| Formula | Space group | System | Functional | Remark | Result |
|---|---|---|---|---|---|
| a-HfO₂ (6.7 OH/nm²) | - | (cyclopentadienyl)tris(dimethylamido)hafnium adsorbed on a full inhibitor layer of ethanol (bound by EtOH + OH* → C2H5O* + H2O; 5.9 per nm²), surface cell area 1.19 nm² | transition-state theory on r2SCAN+rVV10 | not checked against measurements; one patch of a glass that a learned potential made; with estimated vibrations | molecular desorption activation energy from the local Arrhenius slope at 250 °C 0.67 eV; log10 of the desorption prefactor of the molecularly adsorbed species in s⁻¹ at 250 °C 19.1; log10(k_des/s⁻¹) for molecular desorption at 150 °C 11.2; log10(k_des/s⁻¹) for molecular desorption at 250 °C 12.7 |
| Σ53 (720)[001] symmetric tilt grain boundary in fcc Cu | - | - | r²SCAN | this method missed its lab check | grain-boundary energy γ_GB 1.009 J/m²; V_xs/A 0.28 angstrom |
| dissociative electron capture by gaseous SnCl₃(OH) to form the SnCl₃⁻ anion and neutral OH | - | - | r2SCAN-D4//ωB97X-D3(BJ) | not checked against measurements | thermochemical reaction threshold ΔE(0 K) -0.54 eV |
| a-InGaZnO₄ cooled at a rate of 3 × 10¹² K/s | - | Ga atom (bonded to 4 O; 2.64 Å from the defect) at an O vacancy (charge +2; the missing O was bonded to 1 In, 1 Ga and 2 Zn; nearest metals Zn at 2.1 Å, In at 2.2 Å, Zn at 2.3 Å, Ga at 2.6 Å and Ga at 3.6 Å) | LAK on r2SCAN geometries | such values missed their lab check; a learned potential made the glass; includes a lasting rearrangement of the glass; the sign means little, as η is near 1 | C_Q(⁷¹Ga) 20.6 MHz |
| gas-phase dissociative electron attachment e⁻ + Y(vinyl)Cl2 → YCl2 + C2H3⁻ | - | - | r2SCAN-D4//ωB97X-D3(BJ) | not checked against measurements | thermochemical reaction threshold ΔE(0 K) 2.88 eV |
| H-terminated Si(100)-(2×1) with one H per dimer atom | - | reaction Si-H* + SiMe3(NMe2) → Si-SiMe3* + HNMe2 (ligand exchange on a hydrogen-ended surface), 1.18 nm² supercell | ωB97M-V//r2SCAN+rVV10 | not checked against measurements | energy of adsorption before reaction, with negative values for bound states -0.52 eV; reaction energy ΔE, separated reactants → separated products 0.10 eV; energy of the adsorbed products relative to the separated reactants, before desorption -0.23 eV; E_des of the gaseous product 0.33 eV |
| Ta2C | P-3m1 | dissolved W, rich limits set by the pure elements or spontaneous vacancies, ignoring other compounds | r²SCAN | this method missed its lab check | equilibrium activation energy Q for diffusion via Ta vacancies in the Ta-rich limit, measured from its lowest-energy site 9.13 eV; equilibrium activation energy for diffusion by the Ta vacancy mechanism, relative to its most stable site (C-rich limit) 8.03 eV |
| amorphous Al2O3 with 7.2 OH per nm² | - | C atom (bonded to 3 H and Si; C-Si 1.88 Å; one of 2 alike) of intact adsorbed trimethyl(pyrrolidino)silane, coverage 0.90 per nm² | PBEsol ΔSCF on r2SCAN+rVV10 geometries | its lab check passed, but had no case like this; one small patch, and a learned potential made the glass; the surface is metastable, as it has a lower form; a bond of the surface opens | carbon 1s ionisation energy referred to the adsorbate-free surface's vacuum level after calibration against a single measured line 290.09 eV |
| am-Ga₂O₃ | - | O atom (bonded to 3 Ga; 2.85 Å from the defect) at an O vacancy (charge 0; the missing O was bonded to 3 Ga; nearest metals Ga at 1.5 Å, Ga at 1.7 Å, Ga at 2.2 Å, Ga at 3.3 Å and Ga at 3.5 Å) | r²SCAN | such values missed their lab check; a learned potential made the glass | ¹⁷O QCC (C_Q) 4.29 MHz; electric field gradient asymmetry parameter 0.69 |
| initially bare AlN(10-10), after adsorbing 2.2 F per nm² | - | reaction HF(g) → F(surface) + 1/2 H2(g), 0.93 nm² cell | HSE06//r2SCAN+rVV10 | not checked against measurements | avg. reaction energy, zero to current coverage -0.95 eV |
| junction formed by inserting 7 atomic layers of (110)-oriented bcc tungsten between two (110) faces of bcc molybdenum | - | bottom-up layer order, up to 0.4% applied strain, close-packed rows parallel | r²SCAN | this method missed its lab check; an idealized interface | adhesion energy per unit area between the W and the upper Mo 6.57 J/m² |
| the gas-phase dissociative ionization e⁻ + AlMeBr2 → AlBr2⁺ + CH3 + 2 e⁻ | - | - | ωB97M-V//ωB97X-D3(BJ) | not checked against measurements | thermochemical reaction threshold ΔE(0 K) 11.07 eV |